crystal  space group  functional  volume per atom [Å³ per atom]
LiYNiSi  F-43m  LDA  14